DFT results

r2SCAN+rVV10 predicts that a substrate-free Hf₀.₅Zr₀.₅O₂ film with a thickness of 6 cation layers, cut parallel to the (001) plane of the polar Pca21 crystal (polar axis along c, alternating Hf/Zr layers, substitution of 2 F for one O, 1 per face per 26 Å² cell, face polarity labels taken from the as-cut slab) (remark: not checked against measurements; the film left that phase as it relaxed, and what it became depends on the search; rough, as the bare film leaves this phase) has a ΔE per O → 2 F exchange vs. the bare slab (HF in, H₂O out, negative if favorable) of -2.817 eV.
r2SCAN+rVV10 gives a free-standing (111) film of 5 cation layers cut from polar orthorhombic (Pca21) ZrO2 (polar axis c, with 2 H2O taken up on each face per 46 Å² cell) (remark: this method missed its lab check; includes the effect of the field from its faces' net charge; it may have no barrier to the lower form; only metastable) a reaction energy per H₂O taken up by the bare film (negative if exothermic) of -1.462 eV.
one-shot HSE06 on r2SCAN+rVV10 orbitals and geometries gives a vacuum-separated HfO₂ (100) slab containing 8 cation planes and constructed from the tetragonal structure (space group P42/nmc) (top and bottom surfaces each with 1 × (3 O removed, 2 N put in their place) per 37 Å² in-plane cell, indices in the 3.6 × 3.6 × 5.2 Å basis) (remark: not checked against measurements; it may have no barrier to the lower form; rough, as the bare film leaves this phase; only metastable) a net energy cost per swap of 3 O in the bare film for 2 N, supplied by NH₃ with loss of H₂O (negative if downhill) of 4.682 eV.